First-principles data

PBE0-D3(BJ)/SMD//B3LYP-D4 with 12 explicit outer waters gives the aqueous equilibrium [Co(H2O)6]³⁺ + C2H3N3 ⇌ [Co(C2H3N3)(H2O)5]³⁺ + H2O (ligand, in any protonation state: 1,2,4-triazole) (remark: the same calculation in ωB97M-V/SMD missed its lab check; the method's mean absolute error on like measurements is 2.2 log units) a log K for binding at 25 °C of 6.4.

a mean-field microkinetic model on rev-vdW-DF2 (worse than guessing on published processes) predicts that three-step thermal ALD of NiSi2 with Ni(CO)4, Si2Cl6 and H2 pulses, in that order, on Si-terminated NiSi2(111) (doses: 10 Pa for 2 s then 100 Pa for 10 s then 100 Pa for 10 s, with 5 s purges) (remark: this model missed its lab check; growth from the precursor alone may be false; the model has no sink for the precursor's carbon, so any that stays limits growth; saturation is unsure, as dense layers rebuild the surface; unlimited, CVD-like growth from an endless supply of gas, off the film's composition) has a net Ni GPC at 400 °C of 2.0 atoms/nm² and a net Si GPC at 400 °C of 0.25 atoms/nm².

PBE0-D3(BJ)//ωB97X-D3(BJ) gives the gas-phase dissociation MgMe(NH2) → MgMe + NH2 (remark: not checked against measurements) a BDE at 0 K of 3.39 eV.

r²SCAN predicts that Mg at the Cu(111)/TaN(0001) coincidence interface with Ta-terminated WC-type TaN (0.66 nm² of interface per solute atom, surface cell ratio 4:3, relative rotation 30°, residual TaN strain -0.6% / -0.6%) (remark: not checked against measurements; an idealized interface, with no sites tried inside the TaN; the host has moments that may be an artifact; the conductor would break within itself first) has a surface segregation energy E_seg^surf relative to substitution in bulk Cu, solute on the TaN fracture surface (negative if bound) of -0.73 eV.

B3LYP-D4/C-PCM predicts that the first intermediate in the aqueous cleavage of the Si-O bond of Si(NH2)2(OH)-OSiH3 (a cluster model of silicon oxynitride) by water (helped by H3PO4) (3 further explicit waters, etchant at 1 mol/L, associative path; at this point: adduct) has a Si–O distance to the leaving group of 1.661 angstrom.

HSE06 on r2SCAN geometries gives an O atom (bonded to 2 Ga and 1 Zn; 2.97 Å from the defect) at an O vacancy holding one H (charge +1; as H on metal; the missing O was bonded to 2 In and 2 Zn; nearest metals In at 2.0 Å, Zn at 2.2 Å, In at 2.2 Å, Zn at 2.3 Å and Ga at 3.4 Å) in amorphous InGaZnO4 of low density (5.24 g/cm³) (remark: such values missed their lab check; a learned potential made the glass) a ¹⁷O quadrupolar coupling constant C_Q of 4.31 MHz.

HSE06 on r2SCAN+rVV10 geometries gives antipolar orthorhombic (Pbca) HfO2 doped with 18.8 cat.% Fe, charge-compensated by oxygen vacancies on 4.69% of the O sites (0 GPa, Hf26Fe6O61 quasirandom supercell, single configuration) (remark: not checked against measurements) an E − E_Pca2_1 of -4.3 meV per formula unit.

ωB97M-V/C-PCM//B3LYP-D4 predicts that the aqueous cleavage of the Si-N bond of Si(OH)3-NHSiF3 (a cluster model of silicon nitride) by HF (3 further explicit waters, etchant at 1 mol/L, associative path) (remark: this method missed its lab check; ωB97M-V's Si-N barriers are far below those from measured etch rates) has an overall free-energy barrier ΔG‡ (25 °C, largest climb from the reactants or any earlier minimum) of 66.9 kJ mol⁻¹ and a log10 of the pseudo-first-order Eyring rate constant per bond in s⁻¹ at 25 °C and 1 mol/L etchant of 1.1.